Calculated properties

Rb2NbBr2I4 (C2/m), Cl substituting for I (3-fold site), 1 in 16
functional: r²SCAN
lattice constant a: 10.47 Å
lattice constant b: 11.75 Å
lattice constant c: 7.741 Å
mean distance from the doped site to its nearest neighbour: 2.406 Å
change in volume per atom: -0.881 %